Computed values

Calculations on the etch step (*O)3SiF + HF(g) + NH3(g) → (*O)2SiF2 + *OH + NH3(g) (HF breaking the Si-O back bond, with NH3 as the proton's relay) on α-cristobalite SiO2(101) with 4.9 NH2 per nm² (simulation cell of 1.63 nm²) with r2SCAN+rVV10 (remark: the surface is metastable, as it has a lower form) yield a zero-point correction to the activation barrier (from the adsorbed state) of 0.02 eV, a zero-point correction to the transition-state energy (relative to the separated reactants) of 0.18 eV, a zero-point correction to the co-adsorption energy of both molecules before reaction of 0.16 eV and a zero-point correction to the reaction energy (from the separated reactants to the separated products) of 0.10 eV.